Computed values

1. ScAuHg in P4/mmm: HSE computed band gap 0.00 eV
2. trigonal RaSb₂O₆ in P3̄1m: GGA-PBEsol hole mass (harmonic mean over directions) 2.056 m_e
3. orthorhombic InYTe₂ in Cccm: MACE-MPA-0 (machine-learned potential) volume 31.6 Å³/atom
4. orthorhombic B₄P₃As in Amm2: SevenNet-l3i5 (machine-learned potential) (remark: without LO-TO splitting) highest zone-center phonon frequency 681 cm-1
5. orthorhombic Mg₅Sc₃ in Cmmm: HSE density of states within about 0.2 eV of the Fermi level 0.574 states/eV per atom, shear modulus (Hill average) 30.74 GPa, Young's modulus (Hill average) 76.10 GPa, Poisson's ratio (Hill average) 0.238, longitudinal speed of sound in a polycrystal 6.228 km/s, transverse speed of sound in a polycrystal 3.653 km/s
6. monoclinic Ge₂H₄O₂SSe in Pc: optB88-vdW mean electron effective mass 0.71 m_e
7. trigonal BaZnO₂ in P3₁21, -2.4% isotropic strain within the (101̄0) plane: mBJ mean electron effective mass 0.46 m_e
8. trigonal Ca₂HgO₃ in P3̄m1: MACE-MPA-0 (machine-learned potential) lowest optical phonon at the zone centre (negative if imaginary) 54.90 cm⁻¹
9. monoclinic Rh₃ReAs₄ in Pm: AM05 density of states within about 0.2 eV of the Fermi level 0.537 states/eV per atom
10. orthorhombic Sc₂S₃ in Fddd, [001] axis strained uniaxially by -0.8%: HSE lattice constant a 7.439 Å, lattice constant b 10.42 Å, lattice constant c 21.91 Å, density 2.910 g/cm³, mean distance to the nearest neighbour 2.555 Å, shortest distance from Sc to its first shell of neighbours 2.553 Å; vs experimental value: unstrained Sc2S3 (orthorhombic, Fddd): density 2.91 g/cm³ (298 K)
11. tetragonal Pd₂AgSn in P4/mmm: r²SCAN (remark: doubtful: it relaxed to a cell whose proportions differ from the given one's by over 8%) volume 16.9 Å³/atom
12. rhombohedral RbSbTe₂ in R3m: GGA-PBEsol bulk modulus 28 GPa
13. tetragonal PbTaNO₂ in P4/mmm: GGA-PBEsol computed smallest direct gap 0.526 eV
14. monoclinic MgZnHg₄S₆ in Cm: PET-OMat-S+D3(BJ) (machine-learned potential) bulk modulus 59 GPa
15. Na4Ga4As3P in P1: EV93 mean electron effective mass 0.16 m_e
16. rhombohedral VGaO₂ in R3̄m: r²SCAN density of states within about 0.2 eV of the Fermi level 0.651 states/eV per atom, mean Fermi velocity 3.043 10⁵ m/s
17. hexagonal FeCo₃ in P6̄m2: HSE (remark: doubtful) volume 12.2 Å³/atom
18. tetragonal Cr₄FeAl₅ in P4/mmm: PBEsol+SOC net magnetic moment 1.12 μB/atom
19. Heusler NbCo₂Al in Fm3̄m: RPA@PBEsol (remark: doubtful: it includes the strain energy of another functional's geometry) formation energy -0.38 eV/atom
20. rhombohedral InGeTe₃ in R3̄, under biaxial strain of -4.5% in the (0001) plane, other dimensions fixed: PET-MAD-S 1.6+D3(BJ) (machine-learned potential) energy relative to the unstrained cell 40.85 meV/atom, mean in-plane stress, positive in tension -5.146 GPa
21. tetragonal MnFeHfSi₂ in I4̄m2: LDA bulk modulus 205 GPa
22. trigonal SrMg₂Sb₂O₈ in P3̄: AM05 mean electron effective mass 0.48 m_e
23. cubic Mn₂CoMg in F4̄3m: GGA-PBEsol (remark: not the ground state; without LO-TO splitting) highest zone-center phonon frequency 347 cm-1
24. rhombohedral IrAsF₆ in R3̄: LC-ωPBE volume 13.8 Å³/atom
25. hexagonal ScTiCu in P6̄2m: PET-OMat-S (machine-learned potential) formation energy -0.07 eV/atom
26. cubic Kr in Im3̄m, 2 GPa: PET-MAD-S 1.6+D3(BJ) (machine-learned potential) volume 35.8 Å³/atom
27. orthorhombic In₆NSb₅ in Pmm2: r²SCAN density 5.827 g/cm³, mean distance to the nearest neighbour 2.611 Å, lattice constant a 4.452 Å, lattice constant b 13.58 Å, lattice constant c 6.185 Å, mean distance from the N site to its 4 nearest neighbours 2.325 Å
28. monoclinic VNi₂Se₆ in C2/m: rVV10 lowest optical phonon at the zone centre (negative if imaginary) -55.28 cm⁻¹
29. rhombohedral LaFCl₂ in R3m, +1.5% axial strain along [11̄00] at fixed cross-section: r2SCAN+D3(BJ) hole mass (harmonic mean over directions) 1.165 m_e, energy relative to the unstrained cell 1.517 meV/atom, uniaxial stress, positive in tension 1.604 GPa
30. monoclinic InGa₄P₄Sb in Cm, with the lattice vectors of InGa₄As₄Sb: HSE computed band gap 0.83 eV
31. orthorhombic VWB₄ in Pmmm, [100] axis strained uniaxially by -1%: LDA density of states within about 0.2 eV of the Fermi level 0.461 states/eV per atom
32. MnPd5Si in P4/mmm, +2.4% biaxial strain in the (001) plane: GGA-PBEsol volume 14.9 Å³/atom